DFT results

orthorhombic Ba<sub>3</sub>CaTe<sub>4</sub> (Cmmm, orthorhombic), -2% biaxial strain in the (001) plane / mBEEF / computed E<sub>gap</sub> 2.16 eV
NaLuO2 (P63/mmc), +2% uniaxial strain along [1-100], other dimensions held / HSE06 / computed E<sub>gap</sub> 5.10 eV
trigonal Al<sub>2</sub>BP<sub>3</sub> (P3m1, trigonal), at 1.5 GPa / HSE06 / computed E<sub>gap</sub> 1.77 eV
tetragonal Zr<sub>2</sub>Si (I4/mcm, tetragonal), on the lattice of Zr2Ge / TM / computed E<sub>gap</sub> 0.00 eV [experiment: unstrained Zr2Si (tetragonal, I4/mcm): band gap = 0 eV (metallic, no gap)]
Mg6Ga2N (Fm-3m) / SCAN+rVV10 / computed E<sub>gap</sub> 0.00 eV
macedonite (PbTiO<sub>3</sub>), +2.4% shear strain between [100] and [001] / PBE0-1/3 / computed E<sub>gap</sub> 4.36 eV
tetragonal Ag<sub>5</sub>Cu (P4/mmm, tetragonal) / HSE06 / computed E<sub>gap</sub> 0.00 eV
tetragonal Mg<sub>2</sub>AuCu (P4/mmm, tetragonal) / HISS+SOC / computed E<sub>gap</sub> 0.00 eV